With DFT-PBEsol, we obtain for Ti3Ta2Al11 (space group P4mm, no. 99) (under uniaxial strain of +3.6% in the [100] direction) a density of 5.244 g/cm³, a mean distance to the nearest neighbour of 2.770 Å, a shortest distance from Al to its first shell of neighbours of 2.745 Å, a longest distance from Al to its first shell of neighbours of 2.946 Å and a mean transverse strain of -0.956 %.